Calculated properties

* MnV2(PO4)3 (No. 15): r2SCAN+U computed E_CBM − E_VBM in the gapped spin channel 3.17 eV
* FeV3S6 (No. 148): r2SCAN computed E_CBM − E_VBM in the gapped spin channel 1.10 eV
* Ag2Ni2F7 (No. 227): r2SCAN+U computed E_CBM − E_VBM in the gapped spin channel 3.08 eV
* Mn2AsO6 (P321): r2SCAN+U computed E_CBM − E_VBM in the gapped spin channel 2.79 eV